[r²SCAN] Tc2CaBa3O9 (space group P-3m1, trigonal): conduction-band effective mass = 1.80 m_e
[r²SCAN+rVV10] C24H26Cr (space group P-1, triclinic): conduction-band effective mass = 31.00 m_e
[r²SCAN] Rb3H6B (space group Cmc21, orthorhombic): conduction-band effective mass = 1.30 m_e
[r²SCAN+rVV10] UBiRb2Te4 (space group P2/m, monoclinic): conduction-band effective mass = 0.30 m_e
[r²SCAN+rVV10] TiSc2Na3Te6 (space group C2/m, monoclinic): conduction-band effective mass = 1.90 m_e
[r²SCAN+U+rVV10] VSnI4 (space group C2/m, monoclinic): conduction-band effective mass = 1.50 m_e
[r²SCAN+U] V4O5F7 (space group P1, triclinic): conduction-band effective mass = 2.40 m_e
[r²SCAN+rVV10] C16H15N3S2 (space group P-1, triclinic): conduction-band effective mass = 4.70 m_e
[r²SCAN] GaInCaO4 (space group Cmcm, orthorhombic): conduction-band effective mass = 0.31 m_e
[r²SCAN+rVV10] Sr6AsP2N (space group P21/c, monoclinic): conduction-band effective mass = 0.25 m_e
[r²SCAN+rVV10] RhSeBr (space group C2/m, monoclinic): conduction-band effective mass = 0.50 m_e
[r²SCAN+rVV10] TlCs2IF2 (space group P4/mmm, tetragonal): conduction-band effective mass = 0.38 m_e
[r²SCAN+rVV10] BaGeTe3 (space group C2/m, monoclinic): conduction-band effective mass = 0.57 m_e
[r²SCAN+rVV10] PbCs2O2 (space group P-1, triclinic): conduction-band effective mass = 0.79 m_e
[r²SCAN] orthorhombic silver(I) chromate: conduction-band effective mass = 5.40 m_e
[r²SCAN] potassium fluorohafnate (space group Fm-3m, cubic): conduction-band effective mass = 0.58 m_e